When a Cr_Ga center in hexagonal digallium trisulfide (P61) is calculated with the study of a defect (r2SCAN, against HSE06's band edges), the defect formation enthalpy at mid-gap E_F under the growth conditions most favourable to the defect is 1.30 eV.
We ran the study of a defect (r2SCAN+rVV10, against HSE06's band edges) on Pd on Ag's site in Ag3Sn2Si3P6 (I-43m) and found that its defect formation enthalpy at mid-gap E_F under the growth conditions most favourable to the defect is -0.19 eV.